DFT results

a-InGaZnO$_{4}$ at a low density of 5.53 g/cm³, H atom (neighbours Zn at 1.61 Å (which has 3 O), Zn at 1.71 Å (4 O); nearest O at 2.34 and 2.73 Å) at interstitial H (charge -1; as H on metal; nearest metals Zn at 1.6 Å, Zn at 1.7 Å, Zn at 2.9 Å, Zn at 3.1 Å and In at 3.3 Å) / LAK on r2SCAN geometries (remark: such values missed their lab check, which had only other elements; a learned potential made the glass; usually not the lowest form at this charge) / C_Q(²H): 0.066 MHz / asymmetry parameter η of the electric field gradient tensor: 0.55